DFT results

P63/mmc InGaO3(10-12) on Fm-3m CaO(100) was studied in r²SCAN+rVV10 with HSE06 band edges, where its valence-band offset (film minus the substrate) equals -1.00 eV and its conduction-band offset (film minus the substrate) equals -3.01 eV.